With r2SCAN+rVV10, we obtain for the Cr(111)/Ta₂GaC(0001) interface a work of separation of 4.23 J/m², a shortest distance across of 2.47 Å and a contact potential of -1.37 eV.